- LiNbIrAl (space group F-43m), neutral Ir_{Al}, 32-atom cell, from the pure elements: BEEF-vdW E_form 3.23 eV
- Mg2LaSi2 (space group P4/mmm), neutral Va_{Si}, 40-atom cell: HISS density of states within about 0.4 eV of the Fermi energy 0.255 states/eV per atom
- tetragonal SrCuO2, Sn_{Cu}, 1 in 8: vdW-DF3-opt1 density of states within about 0.4 eV of the Fermi energy 0.129 states/eV per atom
- Rh2Co3 (space group R-3m), (10-11) surface, 6.7 Å film: GGA-PBEsol total magnetic moment per atom 1.27 μB per atom
- Pt4Pd4Bi (space group I4/mmm), (100) surface, 16.9 Å film: r2SCAN meta-GGA density of states within about 0.2 eV of the Fermi energy 1.058 states/eV per atom
- VSi2 (space group I4/mmm): GGA-PBEsol density of states within about 0.4 eV of the Fermi energy 0.428 states/eV per atom
- Mg2TaN3(010) surface (space group C2/m), 9.2 Å film: optPBE-vdW EA 4.20 eV
- CuGe2P3 (space group Cc), neutral Va_{P} (site 3 of 3), 36-atom cell, from the pure elements: DFT-LDA (remark: doubtful: it includes the strain energy of another functional's geometry) E_form 2.17 eV
- CsTlCdTiO4 (space group I-4): BEEF-vdW (remark: doubtful: the cell and its end members may not have kept one structure) excess enthalpy over a mechanical mixture of I-4 Cs2CdTiO4 and I-4 Tl2CdTiO4 -0.738 meV atom⁻¹
- BaCuSn (space group P-6m2), Ag_{Cu}, 1 in 8: HSE06 hybrid DFT density of states within about 0.4 eV of the Fermi energy 0.535 states/eV per atom
- Mg5CdS6(010) surface (space group C2/m), 5.5 Å film: WC EA 3.87 eV
- TiMo3S7Se (space group Pm), Te_{S} (site 6 of 7), 1 in 28: GFN1-xTB (tight binding) density of states within about 0.4 eV of the Fermi energy 0.456 states/eV per atom